{"formula": "Au4 Cd1 In1 Y2", "sg": "P4/mmm", "xc": "r²SCAN", "colour CIELAB (L*)": 88, "colour CIELAB (a*)": -3, "colour CIELAB (b*)": 21, "colour CIELAB (C*)": 21}
{"formula": "Rb2Cr2SnSe6", "sg": "C2/m", "xc": "r²SCAN+rVV10", "electron mass (at 3° from a) [m_e]": 0.96, "electron mass (along b) [m_e]": 1.2, "electron mass (at 3° from the normal to the ab plane) [m_e]": 5.8}
{"formula": "Y3PtSn2", "sg": "Pnma", "xc": "r²SCAN", "nearest neighbours (Pt–Sn) [Å]": 2.77, "nearest neighbours (Y–Pt) [Å]": 2.94}
{"formula": "Pd1 Ta2", "sg": "P4/nmm", "xc": "r²SCAN", "mean interband ε2 from 800 to 2500 nm": 32}
{"formula": "BaMnIrAs2", "sg": "I-4m2", "xc": "r²SCAN", "net moment [μB/atom]": 0.00}
{"formula": "B1 Ca1 Co1 N1", "sg": "P4/nmm", "xc": "r²SCAN", "permittivity at 633 nm (ε1)": 5.1, "permittivity at 633 nm (ε2)": 9.1}
{"formula": "Rb5LiBi2", "sg": "P63/mmc", "xc": "r²SCAN+rVV10", "mean Bader basin volume (Rb) [Å³]": 37.0, "mean Bader basin volume (Li) [Å³]": 5.2, "mean Bader basin volume (Bi) [Å³]": 88.5}
{"formula": "Na2 P3", "sg": "Fmmm", "xc": "r²SCAN", "volume [Å³/atom]": 22.0}